Computed values

Crystal; Symmetry; Theory; Result
Ni9MnVNb; #160; r²SCAN; "stiffness coefficient c11 363 GPa; stiffness coefficient c12 155 GPa; stiffness coefficient c13 134 GPa; stiffness coefficient c33 386 GPa; stiffness coefficient c44 74.3 GPa; stiffness coefficient c14 -10.2 GPa"
PtBaGe3; #107; r²SCAN; "NN Pt–Ge separation 2.54 Å; NN Ba–Ge separation 3.40 Å"